DFT results

## LiBeP (P4/nmm)
HSE06 results
HSE06 conduction-band complexity factor: 1.5
effective mass m* of electrons along the axis of smallest mass from the HSE06 hybrid functional: 0.23 mₑ
effective mass m* of electrons along the axis of largest mass from the HSE06 hybrid functional: 1.45 mₑ
smallest HSE06-calculated vertical energy difference between the electron band and the next band near the CB edge: 1.39 eV
assured electron Fermi-surface complexity factor Nv*K* at the HSE06 level: 1.5
assured conduction-band density of states effective mass at the HSE06 level: 0.42 mₑ

## ScAsSe2S (Pnma)
HSE06 results
HSE06 conduction-band complexity factor: 2.7
effective mass m* of electrons along the axis of smallest mass from the HSE06 hybrid functional: 0.18 mₑ
effective mass m* of electrons along the axis of largest mass from the HSE06 hybrid functional: 3.00 mₑ
smallest HSE06-calculated vertical energy difference between the electron band and the next band near the CB edge: 0.08 eV
assured electron Fermi-surface complexity factor Nv*K* at the HSE06 level: 2.7
assured conduction-band density of states effective mass at the HSE06 level: 0.84 mₑ

## PtGeS (P213)
HSE06 results
HSE06 conduction-band complexity factor: 3.7
effective mass m* of electrons along the axis of smallest mass from the HSE06 hybrid functional: 1.94 mₑ
effective mass m* of electrons along the axis of largest mass from the HSE06 hybrid functional: 1.94 mₑ
smallest HSE06-calculated vertical energy difference between the electron band and the next band near the CB edge: 0.03 eV
assured electron Fermi-surface complexity factor Nv*K* at the HSE06 level: 3.7
assured conduction-band density of states effective mass at the HSE06 level: 4.13 mₑ

## HfSeS (P3m1)
HSE06 results
HSE06 conduction-band complexity factor: 7
effective mass m* of electrons along the axis of smallest mass from the HSE06 hybrid functional: 0.43 mₑ
effective mass m* of electrons along the axis of largest mass from the HSE06 hybrid functional: 2.58 mₑ
smallest HSE06-calculated vertical energy difference between the electron band and the next band near the CB edge: 2.71 eV
assured electron Fermi-surface complexity factor Nv*K* at the HSE06 level: 7
assured conduction-band density of states effective mass at the HSE06 level: 2.15 mₑ

## NaLi2In3Se3S3 (P31m)
HSE06 results
HSE06 conduction-band complexity factor: 7
effective mass m* of electrons along the axis of smallest mass from the HSE06 hybrid functional: 0.35 mₑ
effective mass m* of electrons along the axis of largest mass from the HSE06 hybrid functional: 0.87 mₑ
smallest HSE06-calculated vertical energy difference between the electron band and the next band near the CB edge: 0.50 eV
assured electron Fermi-surface complexity factor Nv*K* at the HSE06 level: 7
assured conduction-band density of states effective mass at the HSE06 level: 1.62 mₑ

## GaAlGeSiAs2 (P63mc)
HSE06 results
HSE06 conduction-band complexity factor: 21.7
effective mass m* of electrons along the axis of smallest mass from the HSE06 hybrid functional: 0.26 mₑ
effective mass m* of electrons along the axis of largest mass from the HSE06 hybrid functional: 0.89 mₑ
assured electron Fermi-surface complexity factor Nv*K* at the HSE06 level: 21.7
assured conduction-band density of states effective mass at the HSE06 level: 2.65 mₑ
limited density-of-states mass md for electrons with the HSE06 hybrid functional: 2.65 mₑ

## Li4YZnP3 (R3m)
HSE06 results
HSE06 conduction-band complexity factor: 5.4
effective mass m* of electrons along the axis of smallest mass from the HSE06 hybrid functional: 0.35 mₑ
effective mass m* of electrons along the axis of largest mass from the HSE06 hybrid functional: 1.02 mₑ
smallest HSE06-calculated vertical energy difference between the electron band and the next band near the CB edge: 1.48 eV
assured electron Fermi-surface complexity factor Nv*K* at the HSE06 level: 5.4
assured conduction-band density of states effective mass at the HSE06 level: 1.39 mₑ

## Cd5OS4 (I-4m2)
HSE06 results
HSE06 conduction-band complexity factor: 0.9
effective mass m* of electrons along the axis of smallest mass from the HSE06 hybrid functional: 0.17 mₑ
effective mass m* of electrons along the axis of largest mass from the HSE06 hybrid functional: 0.18 mₑ
smallest HSE06-calculated vertical energy difference between the electron band and the next band near the CB edge: 1.95 eV
assured electron Fermi-surface complexity factor Nv*K* at the HSE06 level: 0.9
assured conduction-band density of states effective mass at the HSE06 level: 0.17 mₑ

## AgZn2AlSe4 (I-42m)
HSE06 results
HSE06 conduction-band complexity factor: 1
effective mass m* of electrons along the axis of smallest mass from the HSE06 hybrid functional: 0.15 mₑ
effective mass m* of electrons along the axis of largest mass from the HSE06 hybrid functional: 0.16 mₑ
smallest HSE06-calculated vertical energy difference between the electron band and the next band near the CB edge: 1.29 eV
assured electron Fermi-surface complexity factor Nv*K* at the HSE06 level: 1
assured conduction-band density of states effective mass at the HSE06 level: 0.15 mₑ

## AlGeSi2Te (R-3m)
HSE06 results
HSE06 conduction-band complexity factor: 7.3
effective mass m* of electrons along the axis of smallest mass from the HSE06 hybrid functional: 0.37 mₑ
effective mass m* of electrons along the axis of largest mass from the HSE06 hybrid functional: 0.92 mₑ
smallest HSE06-calculated vertical energy difference between the electron band and the next band near the CB edge: 0.02 eV
assured electron Fermi-surface complexity factor Nv*K* at the HSE06 level: 7.3
assured conduction-band density of states effective mass at the HSE06 level: 1.74 mₑ

## AlGeTe (R-3m)
HSE06 results
HSE06 conduction-band complexity factor: 1.4
effective mass m* of electrons along the axis of smallest mass from the HSE06 hybrid functional: 0.08 mₑ
effective mass m* of electrons along the axis of largest mass from the HSE06 hybrid functional: 0.53 mₑ
smallest HSE06-calculated vertical energy difference between the electron band and the next band near the CB edge: 0.46 eV
assured electron Fermi-surface complexity factor Nv*K* at the HSE06 level: 1.4
assured conduction-band density of states effective mass at the HSE06 level: 0.13 mₑ

## Be3SiAs2Se2 (P-4m2)
HSE06 results
HSE06 conduction-band complexity factor: 2.3
effective mass m* of electrons along the axis of smallest mass from the HSE06 hybrid functional: 0.23 mₑ
effective mass m* of electrons along the axis of largest mass from the HSE06 hybrid functional: 4.81 mₑ
smallest HSE06-calculated vertical energy difference between the electron band and the next band near the CB edge: 0.44 eV
assured electron Fermi-surface complexity factor Nv*K* at the HSE06 level: 2.3
assured conduction-band density of states effective mass at the HSE06 level: 0.59 mₑ